DFT results

DFT (r2SCAN) run on Ca6Pd2Ge (P31m), point defect Pt_Pd, substituted fraction x = 1/6 finished: electronic density of states near the Fermi level (within about 0.4 eV) = 0.552 states/eV per atom
hybrid DFT (HSE06) run on ScRhGaAl4 (P4/mmm), neutral point defect Vac_Rh, 28 atoms per supercell finished: electronic density of states near the Fermi level (within about 0.4 eV) = 0.273 states/eV per atom
DFT (r2SCAN) run on NbRuIr2 (P4/mmm), Co substituting for Ir, 1 in 16 finished: electronic density of states near the Fermi level (within about 0.4 eV) = 0.680 states/eV per atom
rev-vdW-DF2 run on Sr2AuBi (P4/mmm), neutral point defect Vac_Sr, 32 atoms per supercell finished: electronic density of states near the Fermi level (within about 0.4 eV) = 0.360 states/eV per atom